{"formula": "alpha-quartz SiO2", "case": "(Ge_Si–Cu_i) defect complex, charge +2, spin 1/2, about C1 symmetry, nucleus: Cu with 4 O at 1.88 to 2.24 Å, part of the defect and with the most spin", "xc": "hybrid DFT (HSE06)", "remark": "transition-metal guests' couplings missed their lab check; much of the isotropic part may be the PAW potential's error; the orbital term is left out, and may be large", "principal value of A(⁶³Cu) closest to zero [MHz]": -30.0, "⁶³Cu principal hyperfine coupling constant (intermediate in magnitude) [MHz]": -368, "largest-magnitude principal value of the ⁶³Cu hyperfine tensor [MHz]": 669, "core-electron part A1c of the ⁶³Cu contact hyperfine coupling [MHz]": -235}